## clean ruthenium (0001) surface, ordered monolayer of the phosphonic acid C11H25O3P (R-PO(OH)2 → RPO3H* + ½ H2, R = undecyl), 3.17 molecules/nm², 1 per cell
BEEF-vdW on rev-vdW-DF2 geometries results
remark: this kind of calculation missed its lab check; such changes were mostly too negative
change in work function on coating: -2.07 eV